Computed values

cerium-doped o-Hf0.5Zr0.5O2 (Pbcn), dopant content 6.25% of cation sites (lattice-matched to the polar phase's (111) plane under +2% biaxial strain, own minimum-energy orientation, cation disorder from a single Hf15Zr15Ce2O64 SQS) was studied in r2SCAN (remark: not checked against measurements), where its calculated bandgap (counting any defect levels) equals 2.35 eV.
Within PBEsol, layered hexagonal (held flat) AlN with Zn on 4.17% of the cation sites and Ta on 2.08% of the cation sites (stress-free, one quasi-random Al45Zn2TaN48 cell) (remark: the same calculation in HSE06 missed its lab check) is found to have a calculated bandgap (counting any defect levels) of 2.13 eV.
Within HSE06 on r2SCAN+rVV10 geometries, monoclinic (P21/c) Hf0.5Zr0.5O2 with Si on 6.25% of the cation sites (clamped to the polar phase's (111) plane at -2% biaxial strain, in its own lowest orientation, one quasi-random Hf15Zr15Si2O64 cell) (remark: not checked against measurements; the monoclinic phase is strongly distorted) is found to have a calculated bandgap (counting any defect levels) of 5.74 eV.
polar orthorhombic (Pca21) ZrO2 with Ba on 3.12% of the cation sites and compensating vacancies on 1.56% of the O sites ((001) film at -2% biaxial strain, one quasi-random Zr31BaO63 cell) was studied in HSE06 on r2SCAN+rVV10 geometries (remark: not checked against measurements), where its calculated bandgap (counting any defect levels) equals 5.35 eV.